Computed values

Calculations on a 3-atom Mo cluster on bare β-Si3N4(0001) (unreacted with the surface) with rev-vdW-DF2 (remark: the same calculation in r2SCAN+rVV10 missed its lab check; the surface is metastable, as it has a lower form) yield an energy of the heaped or upright form less the flat-lying form of 0.43 eV.
Calculations on a missing O atom next to a missing O atom (VO–VO) in ferroelectric orthorhombic HfO2 (charge -1, spin 1/2, on the O site with 4 Hf at a mean 2.18 Å and the O site with 4 Hf at a mean 2.18 Å, about C1 symmetry, nucleus: Hf with 6 O at 2.03 to 2.20 Å, 3.32 Å from the atom with the most spin) with PBEsol on HSE06 geometries (remark: hardly checked against measurements for such a metal; this charge is never the stable one; the electron may be partly the host's own; the orbital term is left out, and may be large; the isotropic part lacks core polarization) yield a ¹⁷⁷Hf isotropic hyperfine parameter a_iso of 9.49 MHz and a ¹⁷⁷Hf anisotropic hyperfine parameter b (A∥ = a + 2b) of 1.74 MHz.
With ωB97M-V//ωB97X-D3(BJ), we obtain for the gas-phase dissociative ionization e⁻ + ZrMe(OMe) → ZrMe⁺ + OCH3 + 2 e⁻ (remark: not checked against measurements; a ground state's spin is unsure) a minimum energy thermochemically required for the reaction at 0 K of 11.08 eV.
Calculations on the first transition state in the aqueous cleavage of the Si-O bond of Si(OH)F2-OSiH3 (a cluster model of SiO2) by water (helped by ethylenediamine) (3 further explicit waters, etchant at 1 mol/L, associative path; at this point: Si-O forms and H transfer) with ωB97M-V/SMD//B3LYP-D4 yield a Wiberg bond index of the Si–O bond to the leaving group of 0.67, a charge of the central Si in Knizia's intrinsic atomic orbital scheme of 1.93 e, an IAO charge on the leaving O of -1.03 e and a Wiberg bond index of the forming Si–O bond of 0.35.
With scalar-relativistic ωB97M-V, we obtain for the Ca–Bi pair (neutral atoms, isolated) (lowest electronic state found, classical scattering by the repulsive part of the potential, by centre-of-mass energy) (remark: not checked against measurements) a cross section for momentum transfer at an energy of 100 eV of 5.22 Å², a cross section for momentum transfer at an energy of 300 eV of 3.12 Å², a cross section for momentum transfer at an energy of 1000 eV of 1.64 Å² and a cross section for momentum transfer at an energy of 3000 eV of 0.849 Å².
With CCSD(T)//ωB97X-D3(BJ), we obtain for the gas-phase dissociative ionization e⁻ + GeH3Me → GeH3⁺ + CH3 + 2 e⁻ (remark: not checked against measurements) a minimum energy thermochemically required for the reaction at 0 K of 11.30 eV.
With r2SCAN+rVV10, we obtain for t-phase Hf0.5Zr0.5O2 (P42/nmc) with 12.5% Sc (cation-site basis) and 3.12% compensating O vacancies (O-site basis) (clamped to the polar phase's (111) plane at 0% biaxial strain, in its own lowest orientation, one quasi-random Hf14Zr14Sc4O62 cell) (remark: not checked against measurements) a one third of the trace of the optical dielectric tensor of 4.86.
With r2SCAN molecular dynamics, we obtain for the recoil ejection of AlF from the surface of fluorinated α-Al2O3(1-102), with 8.2 terminal F and 8.2 bridging F per nm² (kick along the outward normal to the group AlF as a whole with ligands that it shared with its neighbours, which has 5 Al-O and 2 F-Al bonds to the surface and whose Al lies 3.19 Å below the highest atom, 1.22 nm² cell at 0 K) (remark: not checked against measurements; it passes close to another atom; the threshold for a recoil of one of its atoms alone could be quite different) a threshold recoil energy (at which the Al leaves as AlF3) of 20.6 eV.
Calculations on gaseous Mo(NtBu)F2⁻ (doublet, anion of: (tert-butylimido)difluoromolybdenum) with ωB97X-D3(BJ) yield a distance between the molybdenum and nitrogen atoms of 1.721 Å, a center–ligand internuclear distance R(Mo–F) of 1.933 Å, a F–Mo–F interatomic angle of 116 deg, a F-Mo-N bond angle (min.) of 122 deg and a θ_max(F–Mo–N) of 123 deg.
Calculations on LiRh3 (Imm2) (r2SCAN structure, axes a < c < b) with PBEsol + Boltzmann transport with a constant relaxation time (remark: the same calculation in r2SCAN missed its lab check on Hall coefficients for a constant mean free path; so anisotropic that a polycrystal's value can lie far from the mean) yield an ordinary low-field Hall coefficient R_H for B ∥ a at 295 K (negative for electrons) of 0.910 ×10⁻¹⁰ m³/C, a low-field ordinary Hall constant at 295 K for a field applied along the b direction (positive if hole-like) of 0.859 ×10⁻¹⁰ m³/C, a R_H (ordinary, B → 0, B ∥ c, T = 295 K, negative if electron-like) of 1.35 ×10⁻¹⁰ m³/C and an orientation-averaged normal Hall coefficient at 295 K (low field, negative for n-type conduction) of 1.04 ×10⁻¹⁰ m³/C.
With rev-vdW-DF2, we obtain for surface decomposition of MoO(OH)Cl2* to MoO2Cl2* + H* on the Si termination of tetragonal-phase MoSi2(112) (remark: this method missed its lab check) a forward barrier E_a,fwd, referenced to the adsorbed reactant of 1.30 eV.
Calculations on an In atom (bonded to 6 O; 2.65 Å from the defect) at interstitial H (charge -1; as a hydroxyl; nearest metals In at 2.6 Å, In at 2.7 Å, In at 2.7 Å, In at 3.2 Å and In at 3.2 Å) in In2O3 in the amorphous state with r2SCAN (remark: not checked against measurements; a learned potential made the glass; it may ionize in a larger cell; metals trap two of the electrons, and in HSE06 such forms are almost never as stable as charge +1; includes a lasting rearrangement of the glass; without the cell's charged background, about 0.2 eV higher per unit of positive charge; with the core hole its sign may differ) yield an initial-state chemical shift of the In 1s binding energy from its mean in the defect-free film of 0.28 eV and a defect-induced initial-state shift in the In 1s binding energy of the same atom of 0.54 eV.